compound & case & functional & remark & result \\
\hline
amorphous Ga-Zn oxide (Ga:Zn = 1:5) & Zn atom (bonded to 4 O; 3.07 Å from the defect) at interstitial H (charge -1; as H on metal; nearest metals Zn at 1.6 Å, Zn at 1.7 Å, Zn at 2.4 Å, Zn at 2.4 Å and Zn at 3.0 Å) & r²SCAN & such values missed their lab check; a learned potential made the glass; usually not the lowest form at this charge & quadrupole coupling C_Q of ⁶⁷Zn -19.4 MHz; field-gradient asymmetry η 0.56 \\
RhF6 + CH3CH2OH → Rh(CH3CH2O)F5 + HF (gas-phase protonolysis) & - & transition-state theory with Eckart tunneling on r2SCAN-D4//ωB97X-D3(BJ) & the same calculation in ωB97M-V missed its lab check on rates; in ωB97M-V at 300 °C it's limited by collisions, so only an upper bound; needs a change of spin, so may be far slower; overstated, as the saddle lies below the reactants & log10 of the rate constant in cm³ molecule⁻¹ s⁻¹ (100 °C, quartet path, high-pressure limit) -16.5; log10 of the rate constant in cm³ molecule⁻¹ s⁻¹ (200 °C, quartet path, high-pressure limit) -15.6; log10 of the rate constant in cm³ molecule⁻¹ s⁻¹ (300 °C, quartet path, high-pressure limit) -15.0; log10 of the rate constant in cm³ molecule⁻¹ s⁻¹ (400 °C, quartet path, high-pressure limit) -14.6 \\